{"formula": "monoclinic cobalt chromium vanadium oxide (CoCrV2O8)", "sg": "C2/m", "xc": "PBE+U", "V/N [Å³/atom]": 12.4}
{"formula": "Zr2V3Mn", "sg": "R-3m", "xc": "DFT-PBE", "density of states within about 0.2 eV of the Fermi energy [states/eV per atom]": 1.171}